formula	space group	method	remark	unit-cell parameter c [Å]
rhombohedral Ti₂NiAl₂	R3m	DFT (PBEsol)	doubtful	32.34